{"formula": "Cs2SiSe4", "sg": "C2/m", "case": "(110) surface", "xc": "r2SCAN+rVV10", "surface energy per unit area [J/m²]": 0.23}
{"formula": "hexagonal CdS", "case": "(21-30) face", "xc": "r2SCAN", "surface energy per unit area [J/m²]": 0.44}
{"formula": "tetragonal Y2Ni4ZnSi3 (yttrium nickel zinc silicide)", "sg": "No. 115", "case": "(101) face, without spin polarization", "xc": "r2SCAN", "surface energy per unit area [J/m²]": 1.79}
{"formula": "SnV2C MAX phase", "case": "(10-11) face", "xc": "r2SCAN", "surface energy per unit area [J/m²]": 1.65}
{"formula": "Ba2Sn", "sg": "Pnma", "case": "(001) surface", "xc": "r2SCAN+rVV10", "surface energy per unit area [J/m²]": 0.55}
{"formula": "trigonal Zn4Ta2O9 (zinc tantalum oxide)", "sg": "No. 165", "case": "(10-10) face", "xc": "r2SCAN", "surface energy per unit area [J/m²]": 0.95}
{"formula": "rhombohedral Ca2InTaO6 (calcium indium tantalum oxide)", "sg": "No. 146", "case": "(10-14) face", "xc": "r2SCAN", "remark": "may be polar", "surface energy per unit area [J/m²]": 1.58}
{"formula": "tetragonal intermetallic Mn3Co3Ga2", "sg": "No. 115", "case": "(112) face", "xc": "r2SCAN", "surface energy per unit area [J/m²]": 1.98}
{"formula": "orthorhombic SnCrAgSe2S2", "sg": "No. 44", "case": "(110) face", "xc": "r2SCAN", "surface energy per unit area [J/m²]": 0.40}
{"formula": "trigonal intermetallic Pd4Cu3Al2", "sg": "No. 164", "case": "(10-10) face", "xc": "r2SCAN", "surface energy per unit area [J/m²]": 1.78}
{"formula": "ZnAl4As4Se", "sg": "R3m", "case": "(11-23) surface", "xc": "r2SCAN", "remark": "may be polar", "surface energy per unit area [J/m²]": 0.90}
{"formula": "tetragonal GdCo2Ge2 (gadolinium cobalt germanide)", "sg": "No. 139", "case": "(105) face", "xc": "r2SCAN", "surface energy per unit area [J/m²]": 1.41}
{"formula": "rhombohedral Zr2AsSe", "sg": "No. 160", "case": "(01-15) face", "xc": "r2SCAN", "surface energy per unit area [J/m²]": 0.69}
{"formula": "hexagonal intermetallic ScHf3", "sg": "No. 194", "case": "(0001) face", "xc": "r2SCAN", "surface energy per unit area [J/m²]": 1.85}
{"formula": "Pd5ZnP", "sg": "P4/mmm", "case": "(113) surface", "xc": "r2SCAN", "surface energy per unit area [J/m²]": 1.50}
{"formula": "tetragonal CaNdAlO4 (calcium neodymium aluminum oxide)", "sg": "No. 107", "case": "(100) face", "xc": "r2SCAN+U", "surface energy per unit area [J/m²]": 1.49}
{"formula": "Sc5S7", "sg": "C2/m", "case": "(001) surface", "xc": "r2SCAN", "surface energy per unit area [J/m²]": 0.54}
{"formula": "B2 AlIr", "sg": "No. 221", "case": "(110) face", "xc": "r2SCAN", "surface energy per unit area [J/m²]": 1.97}
{"formula": "monoclinic Ba2Si3O8", "sg": "No. 14", "case": "(100) face", "xc": "r2SCAN+rVV10", "surface energy per unit area [J/m²]": 0.93}
{"formula": "Sc4MgAg3", "sg": "Pmmm", "case": "(010) surface", "xc": "r2SCAN", "surface energy per unit area [J/m²]": 1.19}
{"formula": "tetragonal InCu2BSe4", "sg": "No. 82", "case": "(110) face", "xc": "r2SCAN", "surface energy per unit area [J/m²]": 0.35}
{"formula": "monoclinic SnZnCu2Te2Se2", "sg": "No. 5", "case": "(001) face", "xc": "r2SCAN+rVV10", "surface energy per unit area [J/m²]": 0.54}
{"formula": "triclinic SrNi2P2O8", "sg": "No. 2", "case": "(01-1) face", "xc": "r2SCAN+U", "surface energy per unit area [J/m²]": 0.57}
{"formula": "cubic V2SiO4", "sg": "No. 227", "case": "(100) face", "xc": "r2SCAN+U", "surface energy per unit area [J/m²]": 1.77}
{"formula": "trigonal TiMnAs2 (titanium manganese arsenide)", "sg": "No. 164", "case": "(01-12) face", "xc": "r2SCAN", "surface energy per unit area [J/m²]": 1.01}
{"formula": "orthorhombic ScO (scandium oxide)", "sg": "No. 59", "case": "(101) face", "xc": "r2SCAN", "surface energy per unit area [J/m²]": 0.94}
{"formula": "monoclinic ordered SnTe0.5S0.5", "sg": "No. 11", "case": "(101) face", "xc": "r2SCAN+rVV10", "remark": "perhaps lowered by a distortion", "surface energy per unit area [J/m²]": 0.35}
{"formula": "tetragonal Ga2GeTe", "sg": "No. 122", "case": "(211) face", "xc": "r2SCAN", "surface energy per unit area [J/m²]": 0.64}
{"formula": "Ni2SiO4 spinel", "case": "(311) face", "xc": "r2SCAN+U", "surface energy per unit area [J/m²]": 1.96}
{"formula": "orthorhombic CaLa2O4 (calcium lanthanum oxide)", "sg": "No. 64", "case": "(100) face", "xc": "r2SCAN", "surface energy per unit area [J/m²]": 0.51}
{"formula": "MgGeO3 ilmenite", "case": "(10-17) face", "xc": "r2SCAN+rVV10", "surface energy per unit area [J/m²]": 1.52}
{"formula": "orthorhombic Sc3BO6", "sg": "No. 36", "case": "(110) face", "xc": "r2SCAN+rVV10", "surface energy per unit area [J/m²]": 1.62}